DFT results

Within r²SCAN+rVV10, the reaction O-Hf(C5H5)(NMe2)2* + H2O2 → O-Hf(C5H5)(NMe2)(OOH)* + HNMe2 (co-reactant's ligand exchange; following O-H* + HfCp(NMe2)3 → O-Hf(C5H5)(NMe2)2* + HNMe2; the grafted Hf is bonded to one O of the surface) on α-cristobalite SiO2(101) with 4.9 single silanols per nm² (1.63 nm² cell) is found to have a lower bound on the transition state's imaginary frequency of 111 cm-1.
Within HSE06 (relaxed in HSE06), N on O's site in amorphous InGaZnO4 of low density (5.53 g/cm³) (at an O site originally bonded to Ga at 1.90 Å, Zn at 2.02 Å, In at 2.11 Å, Zn at 2.12 Å) (remark: a learned potential made the glass; not checked against measurements, and a related check on crystals missed; one site in one model) is found to have a transition level below conduction band (+1/0) of 0.58 eV, a transition level below conduction band (0/-1) of 1.29 eV, a transition level above valence band (+1/-1) of 1.77 eV, a transition level above valence band (+1/0) of 2.13 eV and a transition level above valence band (0/-1) of 1.41 eV.
the reaction AlCpI2* → AlCpI* + I* on Al/Co-terminated CoAl(110) was studied in harmonic transition-state theory on r²SCAN+rVV10//rev-vdW-DF2 (remark: the same calculation in rev-vdW-DF2 missed its lab check on barriers; a bond is so stretched that an adsorbate may be little more than its pieces; close to its periodic image, so may depend on the cell's size; the barrier may be far too high, as the path may not begin at the reactant's lowest pose; no saddle was found on the path; the slab's lower magnetic state isn't used), where its log10 of the forward rate constant in s⁻¹ (200 °C) equals 7.0, its log10 of the forward rate constant in s⁻¹ (300 °C) equals 8.2 and its log10 of the forward rate constant in s⁻¹ (400 °C) equals 9.0.
Within optB88-vdW//rev-vdW-DF2, the surface reaction (CH3)2NNH2(ads) + O(ads) → CH3N(CH2)NH2(ads) + OH(ads) on W(110) (remark: not checked against measurements) is found to have a reaction energy (each species adsorbed separately) of 0.52 eV.
Within ωB97M-V//ωB97X-D3(BJ), dissociative electron ionisation of an isolated AlFBr molecule into AlF⁺, atomic bromine and 2 outgoing electrons (remark: not checked against measurements) is found to have a thermochemical threshold energy at 0 K of 11.74 eV.
Within PBE0-D3(BJ)//ωB97X-D3(BJ) (ωB97X-V for some structures), the gas-phase silylation Ru(Me-amd)2(CO)2 + SiH4 → Ru(Me-amd)(SiH3)(CO)2 + HMe-amd (HMe-amd: N,N'-dimethylacetamidine, Me-amd: N,N'-dimethylacetamidinate) (remark: not checked against measurements) is found to have a reaction enthalpy at 298 K of -3.4 kJ/mol.
Within DFT (r2SCAN), Cl at the coincidence boundary between Mo (110) and hexagonal wurtzite AlN (000-1) terminated by N (solute coverage 1 atom per 0.84 nm², 6:5 coincidence cell, 19.5° rotation, AlN strained 1.4% and -0.6%) (remark: this method missed its lab check; an idealized interface, with no sites tried inside the AlN; includes a transfer of charge that parted faces wouldn't have) is found to have a Rice-Wang change in the work of separation per solute atom (negative if embrittling) (solute on the AlN fracture surface) of -1.68 eV and a change in the work of separation per area (solute on the AlN fracture surface) of -0.32 J/m².
Within LAK on r²SCAN geometries, a Ga atom (bonded to 4 O at 1.82 to 1.87 Å) (the lower in coupling of 2 such) in In-Ga-Zn oxide (amorphous, 1:1:2 metal atomic ratio) (sample 6, generated by quenching, no defect introduced) (remark: such values missed their lab check; a learned potential made the glass) is found to have a quadrupole coupling C_Q of ⁷¹Ga of -6.1 MHz.
Within r²SCAN on r²SCAN+rVV10 geometries, a substrate-free ZrO2 film 8 cation layers thick, cut parallel to the (111) plane of the monoclinic P21/c crystal (after in-plane lattice relaxation, areas referred to the as-cut slab, bare surfaces) (remark: not checked against measurements) is found to have a surface energy (mean of both faces) of 1.3 J/m2, an energy relative to the bulk monoclinic (P21/c) phase of 253.2 meV per cation and a magnitude of the difference between its faces' vacuum levels of 0.00 eV.
Within ωB97M-V//ωB97X-D3(BJ), the gas-phase dissociative electron attachment e⁻ + GeH2(PMe3) → GeH2⁻ + PMe3 (remark: not checked against measurements) is found to have a thermochemical threshold energy at 0 K of 0.36 eV.
Within HSE06-D3(BJ)//r²SCAN+rVV10, the reaction [C2H2N3]H* + MoCl5 → [C2H2N3]MoCl4* + HCl at a full inhibitor layer of 1,2,4-triazole (bound by triazole + OH* → C2H2N3* + H2O; 2.7 per nm²), less one molecule per cell, on amorphous Al2O3 with 7.2 OH per 100 Å² of surface (1.11 nm² supercell) (remark: not checked against measurements; an unconfirmed saddle; one patch of a glass that a learned potential made; the slab has a lower form) is found to have a transition-state energy (relative to the separated reactants) of 1.41 eV and an activation barrier (from the adsorbed state) of 3.30 eV.
I on Si's site in beta-MoSi2 (P6222) was studied in DD-RSH-CAM, where its distance from the I atom to its nearest neighbour, Mo (charge +3) equals 2.60 Å, its displacement of the I atom from the lattice site (charge +3) equals 0.01 Å, its distance from the I atom to its nearest neighbour, Mo (charge +2) equals 2.61 Å, its displacement of the I atom from the lattice site (charge +2) equals 0.01 Å, its distance from the I atom to its nearest neighbour, Mo (charge +1) equals 2.62 Å and its displacement of the I atom from the lattice site (charge +1) equals 0.03 Å.